Simulation summary

When RbFe₂F₆ (space group No. 131) (transition: Néel) is calculated with r²SCAN+U fit to orders, mean field, the mean-field T_N from exchange constants fitted to magnetic orderings is 311 K.